Simulation summary

Q: What does RPBE//rev-vdW-DF2 give for CH3CN adsorbed on Si-terminated CoSi2(111) precovered with 2.7 Co per nm² (in-plane cell area 1.12 nm²) (remark: the same calculation in rev-vdW-DF2 missed its lab check on clean surfaces)?
A: The adsorption energy (negative values indicate binding) is -0.46 eV and the E_ads − E_ads(clean surface), positive if weaker is -0.06 eV.

Q: What does HSE give for N_O near the interface of the SiO2-capped polar faces of GaN (N-face (000-1) GaN/a-SiO2 interface 2, site 2.6 Å into the SiO2, bonded to 2 Si) (remark: one site in one model; this method missed its lab check)?
A: The spacing of the (q/q−1) and (q+1/q) charge transition levels, U_eff = ε(q/q−1) − ε(q+1/q), at q = 0 is 0.87 eV.

Task: estimate the RPBE//r²SCAN+rVV10 result for the reaction H2O(g) + C2H5* → OH* + C2H6(g) (exchange with a surface group; the molecule's H atom bonds to the surface group's C atom, and the rest of the molecule stays on the surface) at a surface Ga atom on otherwise unpassivated GaN(11-20) surface (H on an adjacent N, 1.14 nm² surface cell) (remark: not checked against measurements).
Answer: forward reaction barrier from the adsorbed state 1.40 eV, transition-state energy relative to the separated reactants 0.45 eV and ΔE‡_rev (adsorbed products) 0.65 eV

Task: estimate the r²SCAN result for an O atom (bonded to 1 In and 3 Zn; 3.37 Å from the defect) at interstitial H (charge -1; as H on metal; nearest metals Zn at 1.6 Å, Zn at 1.8 Å, Zn at 2.5 Å, In at 2.9 Å and Zn at 3.3 Å) in amorphous In-Zn oxide (In:Zn = 1:2) (remark: such values missed their lab check; a learned potential made the glass; usually not the lowest form at this charge).
Answer: NQCC C_Q for ¹⁷O -3.04 MHz and EFG asymmetry parameter η 0.68